Simulation summary

| formula | space group | case | functional | remark | result |
|---|---|---|---|---|---|
| gaseous Mn(OH)(hfac) | - | name: (hexafluoroacetylacetonato)(hydroxo)manganese | ωB97X-D3(BJ) | - | ZPE 2.181 eV |
| Pt(111) (clean surface) | - | ordered monolayer of the alcohol C18H38O (R-OH → RO* + ½ H2, R = octadecyl), 4.28 molecules per nm², 2 per cell | BEEF-vdW on rev-vdW-DF2 geometries | not checked against measurements | energy of reaction per attached molecule starting from the unfunctionalised substrate and the gas (negative if downhill) -0.54 eV; bare-surface work function Φ0 5.92 eV |
| Si2N2O in the amorphous state | - | reaction Si-N + HCl → Si-Cl + H-N of one molecule with one Si-N bond, at one 1.72 Å bond picked as typical, with the attacked Si bonded to 4 N, and the leaving N to 3 Si at angles of 118° and 128° to the bond | r²SCAN+rVV10 | a learned potential made the glass; other bonds change too; the molecule splits at another bond first; the attacked bond doesn't fully break | ΔE_ZPE for the reaction (starting from the free gas and the empty glass) 0.17 eV |
| GaAs | F-43m, #216 | titanium on the gallium sublattice at the As-core 30° Shockley partial dislocation, Burgers vector 1/6⟨112⟩, line along ⟨110⟩, glide plane (111), core structure: glide set, with its core atoms paired along the line, one defect per 16.0 Å of line | HSE06 on r²SCAN geometries | not checked against measurements; includes the potential of a charged line, which depends on the cell | charge transition level ε(0/-1) at the dislocation core, relative to the bulk VBM 0.66 eV; charge transition level ε(-1/-2) at the dislocation core, relative to the bulk VBM 0.68 eV |
| non-crystalline In–Ga–Zn oxide with [In]:[Ga]:[Zn] = 1:3:2 | - | In atom (bonded to 4 O; 3.80 Å from the defect) at interstitial H (charge -1; as a hydroxyl; nearest metals Ga at 2.3 Å, Zn at 2.5 Å, Zn at 3.0 Å, In at 3.2 Å and Zn at 3.4 Å) | LAK on r²SCAN geometries | such values missed their lab check, which had only other elements; a learned potential made the glass; metals trap two of the electrons, and in HSE06 such forms are almost never as stable as charge +1 | ¹¹⁵In C_Q -104 MHz |
| H loss from SiH2I2* to form SiHI2* and H* on the Si-terminated (111) facet of C54-type TiSi2 already bearing 5.9 I adatoms per nm² | - | 1.36 nm² cell | RPBE//rev-vdW-DF2 | the surface itself rearranges; the layer rearranges into a higher form than its reference, and a lower one may exist; the layer has a lower arrangement that the search missed; only an estimate, as no saddle converged | reverse activation energy relative to the separately adsorbed products 0.99 eV |
| V_N near the Al0.5Ga0.5N/GaN(0001) interface, with the Al0.5Ga0.5N pseudomorphic | - | 6.1 Å into the Al0.5Ga0.5N from interface 1, the Ga face, (0001), of GaN against Al0.5Ga0.5N, at a site bonded to 2 Al + 2 Ga | HSE06 hybrid DFT | one site in one model | net spin magnetic moment in charge state +3 0.00 μB; minimum Ga–Ga distance across the vacancy (q = +3) 3.97 Å |
| amorphous Ga-Zn-O with Ga:Zn = 1:2 | - | Zn atom (with a share of the trapped electrons; neighbours O at 2.01 and 2.05 Å; nearest metal Zn at 2.43 Å; 2.66 Å from the defect) at interstitial H (charge -1; as a hydroxyl; nearest metals Ga at 2.5 Å, Zn at 2.6 Å, Ga at 2.7 Å, Zn at 2.7 Å and Zn at 2.7 Å) | r2SCAN meta-GGA | a learned potential made the glass; metals trap two of the electrons, and in HSE06 such forms are almost never as stable as charge +1 | excess s-electron population in the atomic sphere over that of the same atom in the absence of the defect 0.16 |
| N2H4 adsorbed on Ir(211) precovered with 1.6 (MeCp) per nm² | - | 1.82 nm² cell | optB88-vdW//rev-vdW-DF2 | the same calculation in rev-vdW-DF2 missed its lab check on clean surfaces; the clean surface's cell may differ in width | change in adsorption energy relative to the clean surface (positive = weaker binding) 0.43 eV |
| ordered Ga0.25Al0.75P | P-43m, #215 | Au interstitial, an ordered alloy | DD-RSH-CAM | a lower state may be missing; a further charge may be stable; this method missed its lab check | highest thermodynamically stable charge state 1 e; lower limit of the stable charge states -1 e |
| reaction Ru(Me-amd)2(CO)2* → Ru(CH3NC(CH3)NCH2)(Me-amd)(CO)2* + H* on Ru(10-15) precovered with 5.9 CH3 per nm² | - | 1.69 nm² cell, Me-amd: N,N'-dimethylacetamidinate | r²SCAN+rVV10//rev-vdW-DF2 | the same calculation in rev-vdW-DF2 missed its lab check on clean surfaces' barriers; the layer rearranges into a higher form than its reference, and a lower one may exist; the search may have missed a lower arrangement of the layer | Ea from the adsorbed reactant 1.19 eV; saddle-point energy with respect to the gaseous reactant -1.46 eV; transition-state energy relative to that on the clean surface, both referenced to the gas phase 4.16 eV |
| unsupported 8-cation-layer Hf0.5Zr0.5O2 (011) slab cleaved from the monoclinic P21/c phase | - | Hf and Zr in alternate planes, with 1 HCl taken up on each face per 38 Å² cell | r²SCAN+rVV10 | not checked against measurements; sensitive to the arrangement of H | absolute electrostatic potential energy difference between the vacuum regions on either side of the slab 0.09 eV; Δ(E_vac − E_VBM) relative to the bare film (bulk VBM, mean of the two faces) 1.68 eV |
| single Zn adatom on clean NiSi(010) (Pnma setting with b as the shortest axis) | - | - | transition-state theory on r²SCAN+rVV10 | this method missed its lab check on barriers; probably depends on the cell's size; the thin slab distorts; the surface is metastable, as it has a lower form | Γ_hop per path in the second easiest direction at 25 °C 2.7e-06 s⁻¹; Γ_hop per path in the second easiest direction at 100 °C 0.012 s⁻¹; Γ_hop per path in the second easiest direction at 250 °C 170 s⁻¹; Γ_hop per path in the second easiest direction at 400 °C 34000 s⁻¹ |
| Re | P63/mmc | Zn migration by the vacancy mechanism, on Re's site, paired with a vacancy of Re | RPBE on r²SCAN geometries | not checked against measurements | migration energy for three-dimensional diffusion 1.73 eV; highest transition-state energy among the impurity hops, referenced to the ground-state impurity–vacancy complex 1.14 eV; solute–vacancy binding enthalpy at 0 K (positive when the pair is bound) 0.21 eV |
| substitutional Zn on the Ti site in amorphous Ti35Al15N50 | - | mean over sites | RPBE on r²SCAN geometries | not checked against measurements; a learned potential made the glass | substitution energy relative to bulk Zn and bulk Ti 2.54 eV |
| m-ZrO2 | - | substitutional Bi impurity at the Zr site, net spin 1 μB at charge 0 and 0 μB at charge -1 | r2SCAN meta-GGA | one charge is never the lowest (negative U); such values missed their lab check | emission bandwidth at 0 K for electron capture by a center of charge 0 0.55 eV |
| non-crystalline In–Ga–Zn oxide with [In]:[Ga]:[Zn] = 3:1:2 | - | Ga atom (bonded to 4 O; 2.43 Å from the defect) at interstitial H (charge +1; as a hydroxyl; nearest metals In at 2.4 Å, In at 2.4 Å, Ga at 2.4 Å, Zn at 2.6 Å and Zn at 3.2 Å) | LAK on r²SCAN geometries | such values missed their lab check; a learned potential made the glass | NQCC C_Q for Ga-71 10.6 MHz |
| zircon-type HfSiO4 | - | substitutional Co impurity at the Hf site, charge -3, spin 1, about C2v symmetry | HSE06 hybrid DFT | - | total cobalt spin population 1.96 electrons; total hafnium spin population -0.01 electrons; total oxygen spin population 0.06 electrons; total silicon spin population 0.00 electrons |
| gaseous NbCl4(NHtBu) | - | name: (tert-butylamido)tetrachloroniobium | binary-encounter-Bethe (BEB) theory on Hartree-Fock orbitals with an ωB97M-V threshold | not checked against measurements | 70 eV total electron ionisation (EI) cross-section 27.5 Å²; 100 eV total electron ionisation (EI) cross-section 26.9 Å²; 200 eV total electron ionisation (EI) cross-section 21.3 Å²; 500 eV total electron ionisation (EI) cross-section 12.5 Å²; 1000 eV total electron ionisation (EI) cross-section 7.54 Å² |
| amorphous In-Ga-O with In:Ga = 1:2 | - | Ga atom (bonded to 4 O; 3.25 Å from the defect) at interstitial H (charge -1; as a hydroxyl; nearest metals Ga at 2.5 Å, In at 2.7 Å, Ga at 3.1 Å, In at 3.2 Å and Ga at 3.2 Å) | r2SCAN meta-GGA | such values missed their lab check; a learned potential made the glass; the structure isn't a minimum in HSE06; metals trap two of the electrons, and in HSE06 such forms are almost never as stable as charge +1; includes a lasting rearrangement of the glass; the sign means little, as η is near 1 | NQCC C_Q for Ga-71 -12.7 MHz; EFG asymmetry parameter η 0.96 |
| an O vacancy near the interface of HfO2/SiO2 on Si(001) (model 2) | - | 4.6 Å into the amorphous HfO2 from interface 3, the second interface of SiO2 with HfO2, at a site bonded to 3 Hf | HSE06 hybrid DFT | one site in one model; this method missed its lab check | Fermi contact coupling of 177Hf at the atom carrying the most spin, charge state +1 611.4 MHz |
| beta-Si3N4 | - | Al-C pair (Al(Si)–C(Si)), net spin 2 μB at charge +1 and 1 μB at charge 0 | HSE06 hybrid DFT | the same atoms are lower as another defect | (+1/0) CTL above the VBM 0.14 eV; (+1/0) CTL below the CBM 5.63 eV |
| amorphous In-Ga-O with In:Ga = 2:1 | - | Ga atom (bonded to 5 O at 1.82 to 2.13 Å), defect-free, quenched sample 8 | r2SCAN meta-GGA | such values missed their lab check; a learned potential made the glass | NQCC C_Q for Ga-71 -23.1 MHz; EFG asymmetry parameter η 0.24 |
| atomic C adsorbed on Al/Cu-terminated θ-CuAl2(101) | - | - | rev-vdW-DF2 | the surface itself rearranges | shortest interfacial C–Al bond, adsorbate C to surface Al 2.00 Å; shortest interfacial C–Cu bond, adsorbate C to surface Cu 2.33 Å |
| the reaction Mo(CH2CHCH2)Cp(CO)2* → Mo(CH2CCH2)Cp(CO)2* + H* on Mo(321) precovered with 10.8 H per nm² | - | 1.67 nm² cell | rev-vdW-DF2 | this method missed its lab check on clean surfaces' barriers; the barrier may be too low, as DFT didn't follow the whole path; the clean surface was searched harder than the layer | transition-state energy relative to that on the clean surface, both referenced to the gas phase 2.04 eV |
| scission of surface-bound RhCl(CO)2 into surface-bound RhCl(CO) and CO on Rh(211) predosed with Al to 5.6 atoms/nm² | - | 1.07 nm² cell | harmonic transition-state theory on optB88-vdW//rev-vdW-DF2 | the same calculation in rev-vdW-DF2 missed its lab check on clean surfaces' barriers; a ligand is bound by another atom than usual; an adsorbed state may be short-lived; it may split as it lands; may be too fast, as any rise to the separated fragments isn't counted | log10 of the rate constant of the forward reaction in s⁻¹ at 200 °C 12.3; log10 of the rate constant of the forward reaction in s⁻¹ at 300 °C 12.3; log10 of the rate constant of the forward reaction in s⁻¹ at 400 °C 12.4 |
| Co at the Σ19 (331)[1-10] symmetric tilt grain boundary in fcc Cu | - | substituting for Cu, 0.9 solute atoms per nm² | GGA-PBEsol | the solute's site lies off the boundary plane | moment on the Co solute atom 1.20 μB |
| O substituting for N at the Σ3 (112)[1-10] symmetric tilt grain boundary in rock-salt TiN | - | one solute atom per 0.88 nm² | r2SCAN meta-GGA | not checked against measurements | Rice-Wang strengthening energy per solute atom (positive = strengthening, negative = embrittling), solute in its most stable site on either fracture surface -0.81 eV; work of separation with solute minus that without, per area (solute at the most stable site of either fracture surface) -0.15 J m-2; surface segregation energy from a substitutional site in bulk TiN, solute at its most stable site on either fracture surface (negative if bound) -1.53 eV |
| amorphous In-Ga-O with In:Ga = 1:5 | - | O atom (neighbours Ga at 1.88 Å (which has 4 O), Ga at 1.89 Å (4 O), Ga at 1.98 Å (4 O); 2.21 Å from the defect) at an O vacancy (charge +2; the missing O was bonded to 1 In and 2 Ga; nearest metals Ga at 2.1 Å, Ga at 2.4 Å, In at 2.5 Å, Ga at 3.6 Å and Ga at 3.6 Å), 1 eV broadening, energy scale calibrated to ZnO's measured peak | LAK with a full core hole on r²SCAN geometries | not checked against measurements; a learned potential made the glass; includes a lasting rearrangement of the glass | σ_peak (O K-edge absorption, 1st of 2 peaks) 1.20 Mb; O K-edge XAS intensity at the top of peak 2 of 2 (as a cross section) 0.85 Mb |
| non-crystalline Ta2O5 carrying 4.7 OH per nm² of surface | - | C atom (in C2H5Al; bonded to 3 H and C) of the adsorbed product of the step O-H* + O-AlEt2* → (O)2AlEt* + C2H6 (earlier: AlEt3 monomer binds at O-H and loses Et as C2H6), coverage 0.79 per nm² | HSE06 ΔSCF on r²SCAN+rVV10 geometries | not checked against measurements; one small patch, and a learned potential made the glass; the surface is metastable, as it has a lower form; the product may have lower forms | C 1s core-level shift with respect to C bound to 3 H and one C in gas-phase triethylaluminum -1.25 eV |
| α-cristobalite SiO2(101) surface with 4.9 single silanol groups per nm² | - | band of the Si-O stretch of O bonded to Ru and Si (one mode per cell) at the reacting site after the step O-H* + RuCpEt(CO)2 → O-Ru(C5H5)(CO)2* + C2H6, 1.6 nm² cell | GGA-PBEsol | the product may have lower forms | mean length of the bonds involved in the stretch 1.615 Å |
| bulk solid SrF2 | Fm-3m | etch reaction SrF2(s) + 2 HI(g) → SrI2(g) + 2 HF(g) | RPBE//r²SCAN+rVV10 | only r2SCAN+rVV10 has a lab check's verdict | overall reaction energy, normalised to the number of atoms removed 2.69 eV |